Task: estimate the DFT-r2SCAN result for C5 Ni2 Th4 in No. 47.
Answer: density of states at the Fermi energy 0.78 per eV per atom